Simulation summary

MgAl2Te4 in I-4
functional: r²SCAN
volume per atom: 32.9 Å3/atom

MgInGaTe4 in I-4
functional: HSE06+D3
volume per atom: 31.6 Å3/atom

LuZr26O54 in Fm-3m
functional: r²SCAN
ΔH_f: -3.67 eV atom⁻¹

PdZr7O16 in P1
functional: HSE
calculated bandgap: 3.20 eV

Ba2HfO4 in I4/mmm, neutral vacancy on the oxygen sublattice
functional: PBE0
vacancy-induced change in total magnetic moment: 0.00 μB

PdZn15Sn16Sb32 in P-4
functional: HSEsol
calculated bandgap: 0.00 eV

Ruddlesden-Popper Ba2ZrO4 in I4/mmm, nitrogen interstitial defect
functional: the study of a defect (r²SCAN, against HSE06's band edges)
defect formation energy (DFE) with E_F at the center of the band gap, under defect-favoring growth conditions: 4.15 eV
interstitial formation energy at mid-gap (elemental reference): 3.12 eV

NaPrTe2 in Fd-3m
functional: HSE
remark: 4f levels left out
calculated bandgap: 1.63 eV

Bi5Ir2O12 in C2/m, compare: mixture
functional: DFT-LDA
LDA-calculated energy gap: 0.00 eV

La3Al4Si6 in P-3m1, (10-13) surface
functional: r²SCAN
remark: on (10−13), next to La and Si
energy barrier for H2 dissociation from the molecularly adsorbed state (r²SCAN): 0.73 eV
E_a(H2(g) dissociative adsorption, r2SCAN): 0.601 eV
r2SCAN dissociative adsorption energy of H2 (adjacent fragments): 0.27 eV
E_TS for H2 dissociation in r2SCAN: 0.60 eV

YSc4Zr in Amm2
functional: GGA-PBEsol
magnetization M: 0.00 μ_B/atom

CaPt7(SO4)8 in P-1
functional: HSE
calculated bandgap: 3.74 eV

Sr3Ir in Pnma
functional: r²SCAN+rVV10
volume per atom: 34.8 Å3/atom

HfPd in Pm-3m
functional: DFT-LDA
volume per atom: 17.2 Å3/atom

defect chalcopyrite HgGa2Te4 in I-4
functional: HSE
calculated minimum direct band gap: 1.53 eV
calculated band gap including spin-orbit coupling: 1.22 eV

Hf2Ge(112) slab in I4/mcm
functional: r²SCAN
remark: on (112), with the saddle 0.99 eV below the gas
E_a(H2O(g) dissociative adsorption, r2SCAN): 0.00 eV